DFT results

r2SCAN meta-GGA gives FeCoSi in P-62m a volume of 11.4 Å³ per atom. r2SCAN+rVV10 gives the point defect As$_{S}$ (site 2 of 2) in a sheet of Mo$_{2}$S$_{2}$SeTe (12.5% As substitution) a net spin moment of the cell of 1 μB and a largest spin moment on one atom of 0.187 μB. HSE03 predicts that Rh$_{4}$GaAl$_{3}$ in P4/mmm, no. 123 has a density of states within about 0.4 eV of the Fermi level of 0.253 states/eV per atom. HSE06 hybrid DFT gives Hg substituting for Cd in BeCd2O3 in Cmc21 (1 in 16) a theoretical widest gap near the Fermi level of 1.991 eV and a theoretical gap between filled and empty levels of 1.991 eV. r2SCAN meta-GGA predicts that rutile MoO$_{2}$ has a density of states within about 0.2 eV of the Fermi level of 0.200 states/eV per atom, a spin polarisation near the Fermi level of 100 % and a largest spin moment on one atom of 1.365 μB. HSE06 hybrid DFT predicts that the (0001) facet of Pt$_{2}$AgTe$_{3}$ in P$\bar{3}$m1, no. 164 (t$_{film}$ = 5.2 Å) has an electron affinity of 4.09 eV. HSE06 hybrid DFT gives the neutral point defect Vac$_{Te}$ (site 2 of 3) in Zn$_{8}$SSe$_{4}$Te$_{3}$ in Pm, no. 6 (relative to the pure elements, supercell of 32 atoms) (remark: doubtful: it includes the strain energy of another functional's geometry) a defect formation energy of 3.04 eV. BEEF-vdW gives the neutral point defect Mn$_{Rh}$ in MnRh$_{2}$TeO$_{8}$ in P2/m, no. 10 (relative to the pure elements, supercell of 24 atoms) (remark: doubtful: it includes the strain energy of another functional's geometry) a defect formation energy of -2.77 eV.